formula, space group, method, lowest principal value of ρe-ph at 300 K from the r2SCAN functional [μΩ·cm], ρ_max/ρ_min over crystal directions in r2SCAN, phonon-limited resistivity at 77 K from the Ziman formula (r2SCAN) [μΩ·cm], temperature coefficient of the phonon-limited resistivity at 300 K in r2SCAN [% per K], "τ_Drude (300 K, r2SCAN) [fs]", Drude plasma frequency calculated with r2SCAN [eV]
Ru₂PaY₂, C2/c, r2SCAN, 255.62, 1.77, 68.84, 0.345, 3.6, 2.03